Calculated properties

rhombohedral NaMo2S4 (R-3m), wavelength: 633, thickness: 10; DFT-PBEsol; smallest principal value of ħω_p: 1.97 eV; intermediate principal plasma energy normalized to the largest: 1; reflectance at 633 nm: 29 %; −ε′/ε″ (633 nm): 0.00; CIELAB L*: 61; a*: 2
RbNaGe2I6 (R3); DFT-r2SCAN; volume per atom: 42.7 Å³ per atom
CdI2-type GeTe2; r2SCAN+D4; volume per atom: 28.6 Å³ per atom
Sc2AlO3(BO3) (P21/m); DFT-r2SCAN; volume per atom: 11.2 Å³ per atom
trigonal Cs3LiAg2Te3 (P3m1); DD-RSH-CAM with spin-orbit coupling; offset of the lowest direct gap above the band gap calculated with DD-RSH-CAM: 0.00 eV
trigonal TiSb2O6 (P3); r2SCAN+rVV10; calculated bandgap: 1.93 eV
rhombohedral Li2Mg2In (R3m), pair: Li Mg; a learned potential; ML-potential energy change for the most favourable interchange of two atoms (ML-relaxed cells, not DFT-relaxed): -0.16 eV; machine-learned potential energy difference, lowest competing ordering minus the given structure, in cells relaxed by that potential and not by DFT (smallest cells, or any size if clearly below that structure): -31 meV atom⁻¹
monoclinic LiSc(CN2)2 (P2/m); r2SCAN+D4; lowest optical phonon frequency ω_opt(Γ): 155 cm-1; top of the phonon spectrum at Γ with the LO–TO correction applied: 2265 cm-1